Simulation summary

formula, symmetry, functional, result
C15H16F3NO4, P-1, r2SCAN+rVV10, EFG tensor eigenvalue Vzz for N -5.76 ×10²¹ V/m²; asymmetry parameter of the electric field gradient at N 0.60; magnitude of the N quadrupole coupling constant 2.85 MHz; highest N NQR frequency 2.56 MHz
MnNb(PO4)2, P21/m, r2SCAN+U, EFG tensor eigenvalue Vzz for Mn -8.82 ×10²¹ V/m²; asymmetry parameter of the electric field gradient at Mn 0.57; magnitude of the Mn quadrupole coupling constant 70.4 MHz; highest Mn NQR frequency 20.0 MHz; EFG tensor eigenvalue Vzz for Nb -12.7 ×10²¹ V/m²; asymmetry parameter of the electric field gradient at Nb 0.19
LiNbO3-type zinc metagermanate, R3c, r²SCAN, EFG tensor eigenvalue Vzz for Zn 6.91 ×10²¹ V/m²; asymmetry parameter of the electric field gradient at Zn 0.00; magnitude of the Zn quadrupole coupling constant 20.4 MHz; highest Zn NQR frequency 6.11 MHz; EFG tensor eigenvalue Vzz for Ge 0.56 ×10²¹ V/m²; asymmetry parameter of the electric field gradient at Ge 0.00
CaPtCd, Pnma, r²SCAN, EFG tensor eigenvalue Vzz for Ca 1.50 ×10²¹ V/m²; asymmetry parameter of the electric field gradient at Ca 0.03; magnitude of the Ca quadrupole coupling constant 1.48 MHz; highest Ca NQR frequency 0.318 MHz; EFG tensor eigenvalue Vzz for Cd -4.85 ×10²¹ V/m²; asymmetry parameter of the electric field gradient at Cd 0.25
Mg4Au, I4/m, r²SCAN, EFG tensor eigenvalue Vzz for Mg 0.61 ×10²¹ V/m²; asymmetry parameter of the electric field gradient at Mg 0.42; magnitude of the Mg quadrupole coupling constant 2.92 MHz; highest Mg NQR frequency 0.847 MHz
TlBaNbS4, Pnma, r2SCAN+rVV10, EFG tensor eigenvalue Vzz for Nb -1.37 ×10²¹ V/m²; asymmetry parameter of the electric field gradient at Nb 0.17; magnitude of the Nb quadrupole coupling constant 10.6 MHz; highest Nb NQR frequency 1.76 MHz
GdMo2Al4, I4/mmm, r²SCAN, EFG tensor eigenvalue Vzz for Gd 3.25 ×10²¹ V/m²; asymmetry parameter of the electric field gradient at Gd 0.00; magnitude of the Gd quadrupole coupling constant 99.8 MHz; highest Gd NQR frequency 49.9 MHz; EFG tensor eigenvalue Vzz for Mo -10.8 ×10²¹ V/m²; asymmetry parameter of the electric field gradient at Mo 0.00
Er3BeCrS7, P6_3, r²SCAN, EFG tensor eigenvalue Vzz for Be 0.113 ×10²¹ V/m²; asymmetry parameter of the electric field gradient at Be 0.00; magnitude of the Be quadrupole coupling constant 0.144 MHz; highest Be NQR frequency 0.072 MHz; EFG tensor eigenvalue Vzz for Cr -1.09 ×10²¹ V/m²; asymmetry parameter of the electric field gradient at Cr 0.00
FrCl4, P2_1/c, r2SCAN+rVV10, EFG tensor eigenvalue Vzz for Fr 6.99 ×10²¹ V/m²; asymmetry parameter of the electric field gradient at Fr 0.64
MgHf5Rh6, Immm, r²SCAN, EFG tensor eigenvalue Vzz for Mg -0.36 ×10²¹ V/m²; asymmetry parameter of the electric field gradient at Mg 0.47; magnitude of the Mg quadrupole coupling constant 1.76 MHz; highest Mg NQR frequency 0.506 MHz
TiNbAl, P6_3/mmc, r²SCAN, EFG tensor eigenvalue Vzz for Ti 2.85 ×10²¹ V/m²; asymmetry parameter of the electric field gradient at Ti 0.00; magnitude of the Ti quadrupole coupling constant 17.0 MHz; highest Ti NQR frequency 3.65 MHz; EFG tensor eigenvalue Vzz for Nb 3.35 ×10²¹ V/m²; asymmetry parameter of the electric field gradient at Nb 0.00
Ca2HgAsP, Cmc2_1, r²SCAN, EFG tensor eigenvalue Vzz for As -15.0 ×10²¹ V/m²; asymmetry parameter of the electric field gradient at As 0.97; magnitude of the As quadrupole coupling constant 112 MHz; highest As NQR frequency 64.4 MHz; EFG tensor eigenvalue Vzz for P -6.92 ×10²¹ V/m²; asymmetry parameter of the electric field gradient at P 0.46